[r2SCAN] Al₅CuPtBa [Imm2]: states at Fermi level with spin-orbit coupling = 0.28 per eV per atom
[r2SCAN] IrFe₄Hf [F-43m]: states at Fermi level with spin-orbit coupling = 0.68 per eV per atom, cohesive energy with spin-orbit coupling = 5.40 eV/atom
[r2SCAN+rVV10] CaGeI4 [C2/m]: volume = 38 Å³/atom
[r2SCAN] Ni₂MgP [Cmcm]: quadrupole coupling size (Ni) = 6.74 MHz, highest NQR line (Ni) = 3.48 MHz, field gradient Vzz (P) = 2.33 ×10²¹ V/m², field gradient's asymmetry (P) = 0.90
[r2SCAN] Sr2CaPd4Ga3 [P-4m2]: permittivity at 633 nm (ε1) = -7.7, permittivity at 633 nm (ε2) = 10
[r2SCAN+rVV10] TlSe-type InGaSe2 [I4/mcm]: states at the Fermi level = 0.030 per eV per atom
[r2SCAN] CuIn5 [I4/mcm]: width of hyperbolic range = 0.00 eV, mean interband ε2 from 800 to 2500 nm = 96
[r2SCAN] Al₂IrTa₃C [Fd-3m]: volume = 14 Å³/atom
[r2SCAN] Ni₄Co₄Mn [I4/mmm]: bulk modulus = 200 GPa
[r2SCAN+U+rVV10] MnSn5Cl12 [C2/m]: sizes of spin moments (with spin-orbit coupling, Mn) = 4.52 μB, net spin moment (with spin-orbit coupling) = 5.00 μB per formula unit
[r2SCAN] Al₉Au₂Y₃ [Immm]: mean Bader charge (Y) = 1.54 e, mean Bader charge (Au) = -3.09 e, mean Bader charge (Al) = 0.17 e
[r2SCAN] magnesia [R-3m]: mean Bader charge (Mg) = 1.74 e, mean Bader charge (O) = -1.74 e